Calculated properties

1. parallel bilayer of CdI2-type ZnBr2 on ZrSe2 sliding from AbC AbC to AbC BcA stacking, site letters run upward, cations lowercase and anions uppercase, layers constrained to equal in-plane lattice constants: r2SCAN+rVV10 (remark: not checked against measurements) lattice constant a 3.764 Å, biaxial strain Δa/a_0 of the ZrSe2 sheet -0.73 %, biaxial strain of the CdI2-type ZnBr2 layer 1.07 %, change in the electrostatic potential step (top vacuum minus bottom vacuum) -46.9 mV, reversible 2D polarisation P_⊥ (half the absolute change in perpendicular dipole moment per unit area) 0.208 pC/m, interlayer binding energy for AbC AbC stacking 14.68 meV/Å^2
2. WSe2 6-layer stack, stacking order AbA CaC AbA CaC AbA BcB (bottom to top), stacking notation starts at the bottom, capitals mark anions: rev-vdW-DF2 (remark: not checked against measurements) in-plane lattice constant held at the single-layer value 3.299 Å, potential step (top vacuum minus bottom vacuum) -53.7 mV, out-of-plane 2D polarisation (positive upwards) -0.475 pC/m
3. Al2SeTe2 quintuple layer of α-In2Se3 type (Te-Al-Te-Al-Se from the top), polar initial geometry, 4-coordinated metal lower and 6-coordinated metal upper, then relaxed: r2SCAN+rVV10 (remark: another form is lower than the polar one) lattice constant a 3.960 Å
4. α-In2Se3-like monolayer Al2Se3, polar initial geometry, 4-coordinated metal lower and 6-coordinated metal upper, then relaxed: GGA-PBEsol (remark: not checked against measurements; another form is lower than the polar one) lattice constant a 3.739 Å, separation of the two outermost atomic planes 6.24 Å, height of the central anion layer above the metals' mean position 0.376 Å, out-of-plane 2D polarisation (positive upwards) -15.82 pC/m, electrostatic potential offset of the upper vacuum from the lower vacuum -1.787 V